compound  functional  remark  size of the spin polarisation at Fermi level [%]
2H-TaTe2  r2SCAN+rVV10  the magnetic order is undecided  0.0